Simulation summary

With r2SCAN + SOC, we obtain for SrAg₂FeF₈ (strontium silver iron fluoride) (space group P2/m) a μ_orb of Ag (spins ∥ b) of 0.039 μB, a μ_orb of Fe (spins ∥ b) of 0.008 μB, a m_orb(Ag) for M ∥ [−0.13 0 1] of 0.056 μB and a m_orb(Fe) for M ∥ [−0.13 0 1] of 0.008 μB.

With r²SCAN, we obtain for NaBi₃O₄Cl₂ (space group Amm2) a chlorine 3p occupation number per atom of 5.6 and a chlorine 3p band centre (filled states only, valence band top at zero) of -1.56 eV.

With r²SCAN, we obtain for YCu₂As₂O₄Te₂ (space group C2/m) an elastic tensor component C46 of -5.1 GPa.

Calculations on pyrargyrite Ag3SbS3 (space group R3c) with r2SCAN+rVV10 yield an effective mass of electrons of 0.45 mₑ.

With r²SCAN, we obtain for Zr6PtSb2 (space group P-62m) a dNN(Zr–Pt) of 2.70 Å and a dNN(Zr–Sb) of 3.00 Å.

With r2SCAN+rVV10, we obtain for RbYbBr3 (space group Pnma) a bulk modulus of 23 GPa.

Calculations on La₂Np₂O₇ (lanthanum neptunium oxide) (space group Fd3̄m) with r²SCAN yield a dNN(Np–O) of 2.23 Å and a dNN(La–O) of 2.42 Å.

Calculations on Sr2RhHfO6 (space group C2/m) with r²SCAN yield a volume per atom of 12.8 Å³/atom.

Calculations on Na2TlCeSe4 (space group P2/m) with r2SCAN+rVV10 yield a plasma frequency ωp of 1.56 eV, a square root of the mean-square Fermi velocity of 1.55 ×10⁵ m/s, a ρ·λ of 66.8 ×10⁻¹⁶ Ω m², a smallest intraband plasma frequency of 0.90 eV, a largest principal plasma frequency of 1.95 eV and a figure of merit ρλ along the optimal transport axis of 47.4 ×10⁻¹⁶ Ω m².

With r²SCAN, we obtain for intermetallic AgIn (space group P2₁/m) an elastic tensor component C11 of 67.9 GPa, an elastic tensor component C12 of 53.7 GPa, an elastic tensor component C13 of 49.4 GPa, an elastic tensor component C22 of 101 GPa, an elastic tensor component C23 of 61.1 GPa and an elastic tensor component C33 of 119 GPa.

Calculations on CaIn2Te4 (space group I4/m) with r2SCAN+rVV10 yield a calculated bandgap energy of 1.30 eV.

With r²SCAN, we obtain for intermetallic ZrPd₅Ga₂ (space group I4/mmm) a bulk modulus of 175 GPa.

Calculations on intermetallic Ca₂RhPd (space group P4/mmm) with r²SCAN yield a spectral width of the hyperbolic regime of 0.00 eV and a mean ε2 over 800–2500 nm (interband only, no Drude term) of 31.

With r²SCAN, we obtain for Y4Ag2GaAl (space group R-3m) an yttrium 4d occupation number per atom of 2.0, a centroid of the occupied Y 4d PDOS (EF = 0) of -2.04 eV, a silver 4d occupation number per atom of 9.7, a centroid of the occupied Ag 4d PDOS (EF = 0) of -5.23 eV, a gallium 4s occupation number per atom of 1.2 and a centroid of the occupied Ga 4s PDOS (EF = 0) of -6.31 eV.

With r²SCAN, we obtain for Ba3Pd4In4 (space group Immm) a barium 5p occupation number per atom of 5.9, a centroid of the occupied Ba 5p PDOS (EF = 0) of -13.67 eV, a palladium 4d occupation number per atom of 9.5, a centroid of the occupied Pd 4d PDOS (EF = 0) of -2.76 eV, an indium 5s occupation number per atom of 1.3 and a centroid of the occupied In 5s PDOS (EF = 0) of -5.38 eV.

Calculations on Rb₂LaCeTe₄ (rubidium lanthanum cerium telluride) (space group P2/m) with r2SCAN+rVV10 yield a mean Bader effective charge QB of Rb of 0.78 e, a mean Bader effective charge QB of La of 1.77 e, a mean Bader effective charge QB of Ce of 1.73 e and a mean Bader effective charge QB of Te of -1.26 e.

With r2SCAN+U, we obtain for BiCo₂F₉ (bismuth cobalt fluoride) (space group C2) an elastic tensor component C44 of 41.4 GPa, an elastic tensor component C55 of 28.4 GPa, an elastic tensor component C66 of 11.9 GPa, an elastic tensor component C15 of -13.8 GPa, an elastic tensor component C25 of 12.2 GPa and an elastic tensor component C35 of -7.2 GPa.

With r2SCAN+rVV10, we obtain for RbKTcCl₆ (rubidium potassium technetium chloride) (space group P3̄1c) a mh* (ab plane) of 22 mₑ and a mh* along c of 17 mₑ.

With r²SCAN, we obtain for MnCoGe (manganese cobalt germanide) (space group P6̄2m) an elastic tensor component C11 of 239 GPa, an elastic tensor component C12 of 99.7 GPa, an elastic tensor component C13 of 122 GPa, an elastic tensor component C33 of 154 GPa and an elastic tensor component C44 of 81.2 GPa.

With r²SCAN, we obtain for intermetallic Y₈PdCu₂ (space group C2/m) an average volume of yttrium atoms by Bader partitioning of 22.0 Å^3, an average volume of palladium atoms by Bader partitioning of 42.1 Å^3 and an average volume of copper atoms by Bader partitioning of 35.4 Å^3.

With r²SCAN, we obtain for intermetallic YbNiAl₂ (space group Cmcm) a mean Bader effective charge QB of Yb of 1.34 e, a mean Bader effective charge QB of Ni of -3.01 e and a mean Bader effective charge QB of Al of 0.84 e.

With r²SCAN, we obtain for BiCdS₂Br (space group C2/m) a first-order pressure coefficient of the electronic gap of 33.0 meV/GPa, a calculated volume deformation potential of the band gap aV of -1.25 eV, a calculated hydrostatic deformation potential of the lowest direct gap (dE/d ln V) of -1.25 eV and a modulus of hydrostatic compression of 37.9 GPa.

With HSE06, we obtain for CsPaCl₆ (cesium protactinium chloride) (space group F4̄3m) a calculated bandgap energy of 4.30 eV.

Calculations on MgMnO₂ (magnesium manganese oxide) (space group Fd3̄m) with r2SCAN+U shifted to the HSE06 gap yield a photon energy at which the direct absorption coefficient reaches 10 μm⁻¹ of 5.34 eV, an α_dir(589 nm) of 0.00 per μm and a maximum theoretical PV efficiency for a 0.5-micrometer-thick absorber (direct absorption only) of 0.0 %.